We ran r2SCAN on a Ga atom (neighbours O at 1.85, 1.94, 1.98 and 2.09 Å; H at 1.69 Å; nearest metal Zn at 2.82 Å; 1.69 Å from the defect) at an O vacancy holding one H (charge 0; as H on metal; the missing O was bonded to 2 In and 1 Zn; nearest metals Zn at 1.9 Å, In at 1.9 Å, In at 2.9 Å, In at 2.9 Å and Ga at 3.2 Å) in amorphous In-Ga-Zn oxide (In:Ga:Zn = 4:2:3) (remark: not checked against measurements; a learned potential made the glass; this method's Ga and In couplings were 30 to 70% too small in two measured radicals; the isotropic part lacks core polarization; this form is never the stable one in HSE06) and found that its isotropic ⁶⁹Ga hyperfine coupling is 254 MHz, its principal ⁶⁹Ga hyperfine value (smallest in size) is 239 MHz, its principal ⁶⁹Ga hyperfine value (middle in size) is 240 MHz and its principal ⁶⁹Ga hyperfine value (largest in size) is 284 MHz.
When a Ga atom (neighbours O at 1.83, 1.85 and 1.87 Å; H at 1.61 Å; nearest metal Ga at 3.09 Å; 1.61 Å from the defect) at an O vacancy holding one H (charge 0; as H on metal; the missing O was bonded to 3 Ga; nearest metals Ga at 2.0 Å, Ga at 2.0 Å, Ga at 2.1 Å, Ga at 3.2 Å and Ga at 3.4 Å) in amorphous Ga-Zn oxide (Ga:Zn = 5:1) is calculated with r2SCAN (remark: not checked against measurements; a learned potential made the glass; it may ionize in a larger cell; this method's Ga and In couplings were 30 to 70% too small in two measured radicals; the isotropic part lacks core polarization; this form is never the stable one in HSE06), the isotropic ⁶⁹Ga hyperfine coupling is 238 MHz, the principal ⁶⁹Ga hyperfine value (smallest in size) is 229 MHz, the principal ⁶⁹Ga hyperfine value (middle in size) is 229 MHz and the principal ⁶⁹Ga hyperfine value (largest in size) is 256 MHz.
When a Ga atom (neighbours O at 1.84, 1.87 and 1.98 Å; nearest metal Zn at 2.62 Å; 2.44 Å from the defect) with the most spin in its sphere at an O vacancy holding one H (charge 0; as H on metal; the missing O was bonded to 3 In; nearest metals In at 2.0 Å, In at 2.1 Å, Ga at 2.4 Å, In at 2.6 Å and Ga at 3.1 Å) in amorphous In-Ga-Zn-O (In:Ga:Zn = 2:3:1) is calculated with HSE06 on r²SCAN geometries (remark: not checked against measurements; a learned potential made the glass; it may ionize in a larger cell; this method's Ga and In couplings were 30 to 70% too small in two measured radicals; the isotropic part lacks core polarization; this form is never the stable one in HSE06), the isotropic ⁶⁹Ga hyperfine coupling is 2889 MHz, the principal ⁶⁹Ga hyperfine value (smallest in size) is 2810 MHz, the principal ⁶⁹Ga hyperfine value (middle in size) is 2814 MHz and the principal ⁶⁹Ga hyperfine value (largest in size) is 3044 MHz.
We ran HSE06 on r²SCAN geometries on a Ga atom (neighbours O at 1.85, 1.87, 1.89 and 2.06 Å; nearest metal Ga at 2.61 Å; 5.06 Å from the defect) at an O vacancy holding one H (charge 0; as H on metal; the missing O was bonded to 3 Ga; nearest metals Ga at 1.5 Å, Ga at 2.0 Å, Ga at 3.0 Å, Ga at 3.2 Å and Ga at 3.3 Å) in glassy Ga<sub>2</sub>O<sub>3</sub> (remark: not checked against measurements; a learned potential made the glass; this method's Ga and In couplings were 30 to 70% too small in two measured radicals; the isotropic part lacks core polarization; this form is never the stable one in HSE06) and found that its isotropic ⁶⁹Ga hyperfine coupling is 1076 MHz, its principal ⁶⁹Ga hyperfine value (smallest in size) is 1035 MHz, its principal ⁶⁹Ga hyperfine value (middle in size) is 1039 MHz and its principal ⁶⁹Ga hyperfine value (largest in size) is 1154 MHz.
When a Ga atom (neighbours O at 1.83, 1.86, 1.87 and 1.88 Å; nearest metal Zn at 3.02 Å; 4.62 Å from the defect) at an O vacancy (charge +1; the missing O was bonded to 2 Ga and 1 Zn; nearest metals Ga at 1.9 Å, Zn at 2.5 Å, Zn at 2.9 Å, Ga at 3.2 Å and Ga at 3.5 Å) in amorphous Ga-Zn mixed oxide with a molar Ga-to-Zn ratio of 2:1 is calculated with LAK on r²SCAN geometries (remark: not checked against measurements; a learned potential made the glass; the isotropic part lacks core polarization; this form is never the stable one in HSE06), the isotropic ⁶⁹Ga hyperfine coupling is 236 MHz, the principal ⁶⁹Ga hyperfine value (smallest in size) is 228 MHz, the principal ⁶⁹Ga hyperfine value (middle in size) is 229 MHz and the principal ⁶⁹Ga hyperfine value (largest in size) is 251 MHz.
When a Ga atom (neighbours O at 1.81, 1.85 and 1.86 Å; H at 1.80 Å; nearest metal Zn at 2.86 Å; 1.65 Å from the defect) at an O vacancy holding one H (charge 0; as H on metal; the missing O was bonded to 2 Ga and 1 Zn; nearest metals Ga at 1.7 Å, Ga at 1.9 Å, Zn at 2.3 Å, Zn at 3.0 Å and Zn at 3.3 Å) in amorphous Ga-Zn mixed oxide with a molar Ga-to-Zn ratio of 1:1 is calculated with r2SCAN (remark: not checked against measurements; a learned potential made the glass; it may ionize in a larger cell; this method's Ga and In couplings were 30 to 70% too small in two measured radicals; the isotropic part lacks core polarization; this form is never the stable one in HSE06), the isotropic ⁶⁹Ga hyperfine coupling is 886 MHz, the principal ⁶⁹Ga hyperfine value (smallest in size) is 850 MHz, the principal ⁶⁹Ga hyperfine value (middle in size) is 851 MHz and the principal ⁶⁹Ga hyperfine value (largest in size) is 957 MHz.
We ran r2SCAN on a Ga atom (neighbours O at 1.78, 1.83, 1.87 and 1.88 Å; nearest metal Ga at 2.98 Å; 7.32 Å from the defect) at an O vacancy holding one H (charge 0; as H on metal; the missing O was bonded to 3 Ga; nearest metals Ga at 1.9 Å, Ga at 1.9 Å, Ga at 2.5 Å, Ga at 3.3 Å and Ga at 3.5 Å) in amorphous In-Ga oxide (In:Ga = 1:5) (remark: not checked against measurements; a learned potential made the glass; this method's Ga and In couplings were 30 to 70% too small in two measured radicals; the isotropic part lacks core polarization; this form is never the stable one in HSE06) and found that its isotropic ⁶⁹Ga hyperfine coupling is 57.5 MHz, its principal ⁶⁹Ga hyperfine value (smallest in size) is 54.2 MHz, its principal ⁶⁹Ga hyperfine value (middle in size) is 54.4 MHz and its principal ⁶⁹Ga hyperfine value (largest in size) is 63.8 MHz.
When a Ga atom (neighbours O at 1.89, 1.91, 1.93 and 2.05 Å; nearest metal Ga at 2.86 Å; 1.9 Å from the defect) with the most spin in its sphere at an O vacancy with one H 2.0 Å away (charge 0; as H on metal; the missing O was bonded to 3 In and 1 Zn; the metals nearest to the vacant site are In at 1.9 Å, Ga at 1.9 Å, In at 2.5 Å, In at 3.0 Å and Zn at 3.0 Å) in amorphous In-Ga-Zn-O (In:Ga:Zn = 4:1:1) is calculated with HSE06 on r²SCAN geometries (remark: not checked against measurements; a learned potential made the glass; the structure isn't a minimum in HSE06; it may ionize in a larger cell; this method's Ga and In couplings were 30 to 70% too small in two measured radicals; the isotropic part lacks core polarization; this form is never the stable one in HSE06), the isotropic ⁶⁹Ga hyperfine coupling is 1123 MHz, the principal ⁶⁹Ga hyperfine value (smallest in size) is 1070 MHz, the principal ⁶⁹Ga hyperfine value (middle in size) is 1071 MHz and the principal ⁶⁹Ga hyperfine value (largest in size) is 1228 MHz.